Task: estimate the r2SCAN result for the (2 1 0) facet of CsOsO3N (cesium osmiamate) in Pnma, no. 62.
Answer: surface energy σ 0.1 J/m²